compound & symmetry & case & theory & remark & result \\
\hline
SiHN(CH2CH(CH3)(O))(CH3)2* → SiN(CH2CH(CH3)(O))(CH3)2* + H* on the Ni(111) surface & - & - & rev-vdW-DF2 & - & Si-H distance in the transition state (breaking bond) 2.15 Å; magnitude of the transition state's imaginary frequency (rigid slab) 505 cm-1; net Bader charge on the adsorbate in the transition state 0.33 e; zero-point correction to the forward barrier -0.07 eV \\
interstitial O in amorphous Ga-Zn oxide (Ga:Zn = 5:1) & - & at a site where it rests at charge 0 as a peroxide ion, with O bonded to Ga at 2.00 Å, Zn at 2.32 Å, and O bonded to Ga at 1.89 Å, Ga at 1.93 Å & HISS & a learned potential made the glass; not checked against measurements, and a related check on crystals missed; a single hole may be bound too weakly; one site in one model & effective correlation energy U -0.35 eV \\
4H-SiC & P63mc & P on C's site next to interstitial H, on the hexagonal site of C, net spin 0 μB at charge +2 and 1 μB at charge +1, in a metastable form at charge +2 & DD-r2SCAN & one charge is never the lowest (negative U); the pair isn't bound at some charges; one vibration describes it poorly; from an extrapolated curve; such values missed their lab check & Huang Rhys factor (charge +1, from the geometry of charge +2) 24 \\
Zn at the Cu(111)/α-quartz SiO2(0001) coincidence interface with O-terminated SiO2 & - & Γ = 1/0.66 atoms/nm², 4:1 interface supercell, twisted by 0°, SiO2 lattice strained 2.8% and 2.8% & r²SCAN & not checked against measurements; an idealized interface, with no sites tried inside the SiO2 & segregation energy from a substitutional site in bulk Cu (negative if bound) (most stable site) -0.42 eV \\
Nb on Hf's site in a stack of monoclinic HfO2(010) between Mo(110) electrodes & - & 2.4 Å from the electrode's outer plane at interface 1, at a site bonded to 1 Mo + 5 O, 9.4×10¹³ per cm² & GGA-PBEsol & one site in one model; includes another atom's leaving its site & number of Bader electrons that the electrode gains from the defect -0.43; Bader charge of the Nb atom 1.59 e \\
EtOH adsorbed on fluorinated α-Al2O3(1-102), with 8.2 terminal F and 8.2 bridging F per nm² & - & not dissociated, surface concentration 0.82E14 cm-2 & HSE06-D3//r2SCAN+rVV10 & not checked against measurements; the surface is metastable, as it has a lower form; a bond of the surface opens & adsorption energy (negative if bound) -2.22 eV \\
ordered In0.25Al0.75As & P-43m & Ru(Al), atomically ordered alloy & DD-RSH-CAM & - & highest stable charge 1 e; lowest stable charge -2 e \\
monoclinic HfO2(001) bearing 7.6 bridging OH per nm² (hydroxylated) & - & reaction O-H* + O-Ta(NMe2)4* → (O)2Ta(NMe2)3* + HNMe2 (later ligand exchange; following O-H* + Ta(NMe2)5 → O-Ta(NMe2)4* + HNMe2; the grafted Ta is bonded to two O and one OH of the surface), lateral cell size 1.06 nm² & HSE06-D3(BJ)//r2SCAN+rVV10 & r2SCAN+rVV10 missed its lab check on barriers; a higher saddle may lie on the way; other bonds change too; the path ends above the lowest product, and the step's own rise may be far lower & overall barrier (largest rise from any state to a later one, desorption included) 0.85 eV \\
perovskite BaTiO3:Sr,Zr (1 Sr_Ba + 1 Zr_Ti per 8 f.u.) & - & single quasirandom supercell, fully relaxed at zero pressure, R3m phase, pseudocubic lattice parameters a ≤ b ≤ c & PBEsol on r2SCAN+rVV10 geometries & not checked against measurements & mean Born effective charge of O along a -2.97 e; mean Born effective charge of O along b -2.97 e; mean Born effective charge of O along c -2.97 e \\
polar Pca2₁ Hf0.5Zr0.5O2 containing Li on 6.25% of cation sites together with compensating O-site vacancies on 4.69% of O sites & - & no applied stress, random alloy modelled by one Hf15Zr15Li2O61 SQS, single-domain, axis convention: 1 the longest axis, 3 parallel to P on the fluorite-referenced branch & r2SCAN+rVV10 & not checked against measurements; the polar phase is strongly distorted & elastic constant C44 64 GPa; elastic constant C55 60 GPa; elastic constant C66 78 GPa \\
bare TiO2 anatase (101) surface & - & N atom (in C6H14N; bonded to 2 C, and to Ti of the surface) of the adsorbed product of the step SiH3* → SiH2* + H* (earlier: SiH3(NiPr2) dissociates at its bond to NiPr2), at a coverage of 0.86/nm² & HSE06 ΔSCF on r2SCAN+rVV10 geometries & not checked against measurements; the product may have lower forms & core-level N 1s binding-energy shift (relative to N bonded to 2 C and Si in gaseous SiH3(NiPr2)) -0.91 eV \\
amorphous SiO2 with 4.1 OH/nm² & - & reaction O-H* + O-V(NMe2)3* → (O)2V(NMe2)2* + HNMe2 (later ligand exchange; following O-H* + V(NMe2)4 → O-V(NMe2)3* + HNMe2; the grafted V is bonded to one O of the surface), lateral cell area of 1.45 nm² & rev-vdW-DF2//r2SCAN+rVV10 & r2SCAN+rVV10 missed its lab check on barriers; a higher saddle may lie on the way; one patch of a glass that a learned potential made & activation barrier 0.52 eV; reverse barrier (from the adsorbed products) 0.48 eV; overall barrier (largest rise from any state to a later one, desorption included) 0.67 eV \\